1. ScGa5As (P4/mmm, no. 123): DFT (r2SCAN) magnetic moment 0.0 Bohr magnetons per atom
2. β-SnSe: vdW-DF3-opt2 magnetic moment 0.0 Bohr magnetons per atom
3. MgSb2SiTe6 (P-3, no. 147): r²SCAN+rVV10 magnetic moment 0.0 Bohr magnetons per atom
4. Gd2VO5 (Pnma): r²SCAN+U magnetic moment 0.0 Bohr magnetons per atom
5. Ti2TcO6 (Pnnm, no. 58): DFT (r2SCAN) magnetic moment 0.0 Bohr magnetons per atom
6. Nb2FeB2 (P4/mbm, no. 127): DFT (r2SCAN) magnetic moment 0.0 Bohr magnetons per atom
7. Na3TbHfO5 (P2/c, no. 13): DFT (r2SCAN) (remark: 4f moments left out) magnetic moment 0.0 Bohr magnetons per atom
8. Nb5Si2 (P42/nmc): DFT (r2SCAN) magnetic moment 0.0 Bohr magnetons per atom
9. AlTi2O4 (Fd-3m, no. 227): r²SCAN+U magnetic moment 0.0 Bohr magnetons per atom
10. BeSn2N2 (Pmc21, no. 26): r²SCAN+rVV10 magnetic moment 0.0 Bohr magnetons per atom
11. MnCo2As (Fm-3m, no. 225): DFT (r2SCAN) magnetic moment 1.5 Bohr magnetons per atom
12. VPdAu (C2, no. 5): DFT (r2SCAN) magnetic moment 0.0 Bohr magnetons per atom
13. Co2VGe (Fm-3m, no. 225): DFT (r2SCAN) magnetic moment 0.8 Bohr magnetons per atom
14. CaSm2O4 (Pbam): r²SCANh (remark: 4f moments left out) magnetic moment 0.0 Bohr magnetons per atom
15. Ca3LaGaSb4 (P21/m): DFT (r2SCAN) magnetic moment 0.0 Bohr magnetons per atom
16. Na4CdO3 (Cc, no. 9): r²SCAN+rVV10 magnetic moment 0.0 Bohr magnetons per atom